(01-12) GaF3 at the fivefold site, reaction Ga(CH3CN)* + 3 F* → Ga vacancy + GaF3(CH3CN)(g) at a top Ga atom (originally bonded to 5 F), periodic surface cell, 2.01 nm² in area
functional: ωB97M-V//r2SCAN+rVV10
remark: not checked against measurements
desorption energy of the etch product: 5.18 eV

fluorinated anatase TiO2(101) with an F coverage of 10.3 nm⁻², reaction TiI* + 3 F* → Ti vacancy + TiF3I(g) at a top Ti atom (originally bonded to 4 O and 2 F), periodic surface cell, 1.16 nm² in area
functional: HSE06-D3(BJ)//r2SCAN+rVV10
remark: not checked against measurements
desorption energy of the etch product: 3.90 eV

fluorinated (0001)-oriented alpha-phase Al2O3, fluorine areal density 15.3×10¹⁴ cm⁻², reaction Al(OiPr)3* → Al vacancy + Al(OiPr)3(g) at a top Al atom (originally bonded to 3 O and 3 F), periodic surface cell, 1.37 nm² in area
functional: RPBE//r2SCAN+rVV10
remark: not checked against measurements; a state may be metastable
desorption energy of the etch product: -1.11 eV

(100) LiF, reaction Li(en)* + F* → Li vacancy + LiF(en)(g) (en = ethylenediamine) at a top Li atom (originally bonded to 5 F), periodic surface cell, 1.18 nm² in area
functional: HSE06-D3(BJ)//r2SCAN+rVV10
remark: not checked against measurements
desorption energy of the etch product: 3.68 eV

(10-14) MnCl2, reaction Mn(CH3CN)2* + 2 Cl* → Mn vacancy + MnCl2(CH3CN)2(g) at a top Mn atom (originally bonded to 5 Cl), periodic surface cell, 1.58 nm² in area
functional: RPBE//r2SCAN+rVV10
remark: not checked against measurements; a state may be metastable
desorption energy of the etch product: 0.31 eV

(100) ScF3 at the fivefold site, reaction Sc(OiPr)2* + F* → Sc vacancy + ScF(OiPr)2(g) at a top Sc atom (originally bonded to 5 F), periodic surface cell, 1.62 nm² in area
functional: rev-vdW-DF2//r2SCAN+rVV10
remark: not checked against measurements; a state may be metastable; includes a rearrangement of the surface; the vacancy's form may be peculiar to r2SCAN+rVV10
desorption energy of the etch product: 5.18 eV

(001) SnF4, reaction Sn(THF)* + 4 F* → Sn vacancy + SnF4(THF)(g) at a top Sn atom (originally bonded to 6 F), periodic surface cell, 1.65 nm² in area
functional: RPBE//r2SCAN+rVV10
remark: not checked against measurements
desorption energy of the etch product: 1.71 eV

(01-12) FeF3 at the fivefold site, reaction FeCl2* + F* → Fe vacancy + FeFCl2(g) at a top Fe atom (originally bonded to 5 F), periodic surface cell, 1.33 nm² in area
functional: HSE06-D3(BJ)//r2SCAN+rVV10
remark: not checked against measurements; a state may be metastable
desorption energy of the etch product: 3.40 eV